Task: estimate the HSE06+rVV10 on r2SCAN+rVV10 geometries result for one tungsten atom on an unsupported 1T-phase HfSe2 monolayer with one selenium vacancy on the upper side (remark: the same calculation in r2SCAN+rVV10 missed its lab check; may not be converged).
Answer: relative energy of the permeation transition state (reference: isolated atom) -2.69 eV and energy change from an adatom on the pristine sheet to the transition state for crossing the sheet 1.36 eV

Task: estimate the r2SCAN result for wurtzite Ga0.75Sc0.25N with In on 8.33% of the cation sites (stress-free, one quasi-random Ga32Sc12In4N48 cell) (remark: the same calculation in r2SCAN+rVV10 missed its lab check).
Answer: high-frequency dielectric constant perpendicular to the c axis 5.77 and extraordinary component of the high-frequency dielectric tensor, E ∥ c 5.94